{"formula": "CsClO4", "sg": "P4/nmm", "xc": "DFT-r2SCAN", "modulus of rigidity (G) [GPa]": 8, "E-modulus [GPa]": 21}
{"formula": "MoTc2B2", "sg": "C2/m", "xc": "DFT-PBEsol", "average volume per atom [Å³/atom]": 10.8}
{"formula": "SnGeSi2", "sg": "P2/m", "xc": "DFT-r2SCAN", "average volume per atom [Å³/atom]": 24.4}
{"formula": "Co2MnO5(OH)", "sg": "Pmn21", "xc": "DFT-r2SCAN", "largest atomic magnetic moment [μ_B]": 2.42, "magnetization [T]": 0.29, "energy of the lowest non-ferromagnetic order relative to the ferromagnetic state [meV per magnetic atom]": -7}
{"formula": "Zr4PtSi4", "sg": "C2/m", "xc": "DFT-r2SCAN", "bulk modulus [GPa]": 163}
{"formula": "SbSiSe4", "sg": "C2/c", "xc": "r²SCAN+rVV10", "average volume per atom [Å³/atom]": 29.6}
{"formula": "TiGeNOF9", "sg": "P213", "xc": "DD-r²SCANH with spin-orbit coupling", "DD-r2SCANH minimum direct gap minus fundamental gap [eV]": 0.00}
{"formula": "BiP2O6F", "sg": "C2221", "xc": "r²SCAN+rVV10", "D_calc [g/cm^3]": 4.70, "E_hull (compound itself excluded from the hull) [meV/atom]": 117, "energy of cohesion [eV atom⁻¹]": 4.91}